DFT results

Formula, Space group, System, Functional, Remark, Result
HfZr3CN3, Amm2, -, rVV10, -, density of electronic states g(E) within roughly 0.2 eV on either side of the Fermi level 0.267 states/eV per atom
ZnEuSi, "Immm, #71", (100) in-plane biaxial strain of +1.6%, PBEsol, -, density of electronic states g(E) within roughly 0.2 eV on either side of the Fermi level 1.754 states/eV per atom; electron spin polarization in an energy window around EF 91.12 %; maximum local spin moment 6.508 Bohr magnetons
NiCu3, R-3m, -, PW91, -, density of electronic states g(E) within roughly 0.2 eV on either side of the Fermi level 0.525 states/eV per atom; average band velocity magnitude at EF 5.387 10⁵ m/s
MgFeO2, P4/mmm, -, PBEsol, -, density of electronic states g(E) within roughly 0.2 eV on either side of the Fermi level 0.441 states/eV per atom; average band velocity magnitude at EF 3.946 10⁵ m/s; electron spin polarization in an energy window around EF -58.76 %; maximum local spin moment 2.527 Bohr magnetons
NbTiHf₂N₄, "R3m, #160", "ε_biax = +2% in the (0001) plane, all other strains zero", PBE, -, density of electronic states g(E) within roughly 0.2 eV on either side of the Fermi level 0.406 states/eV per atom
SnCdSe₂, "P4̄m2, #115", constrained to the CdZnSe₂ lattice, PBE, -, density of electronic states g(E) within roughly 0.2 eV on either side of the Fermi level 0.140 states/eV per atom
ZrSiCSn, "R3m, #160", constrained to the PbSiCSn lattice, vdW-DF-C09, -, density of electronic states g(E) within roughly 0.2 eV on either side of the Fermi level 0.806 states/eV per atom; average band velocity magnitude at EF 2.627 10⁵ m/s
Ti₃HfSi₂Ge₂, "Pm, #6", -2% uniaxial strain parallel to [100], PBEsol, -, density of electronic states g(E) within roughly 0.2 eV on either side of the Fermi level 0.278 states/eV per atom; energy relative to the unstrained structure 5.268 meV/atom; stress along the uniaxial loading direction (positive for tension) -5.132 GPa
WS₂, "P3̄m1, #164", -, GFN1-xTB (tight binding), -, density of electronic states g(E) within roughly 0.2 eV on either side of the Fermi level 0.378 states/eV per atom; average band velocity magnitude at EF 4.400 10⁵ m/s; total energy per atom referenced to the 2H (trigonal prismatic) polymorph 262.2 meV/atom
NbVTe₄, "P6̄m2, #187", -, LDA, -, density of electronic states g(E) within roughly 0.2 eV on either side of the Fermi level 0.750 states/eV per atom; electron spin polarization in an energy window around EF -16.72 %; maximum local spin moment 0.839 Bohr magnetons
SnCdCu₂O₄, "P3̄m1, #164", (0001) in-plane biaxial strain of +2.4%, PBEsol, doubtful, density of electronic states g(E) within roughly 0.2 eV on either side of the Fermi level 0.440 states/eV per atom
WP₂, "Cmc2₁, #36", -, PBE, -, density of electronic states g(E) within roughly 0.2 eV on either side of the Fermi level 0.188 states/eV per atom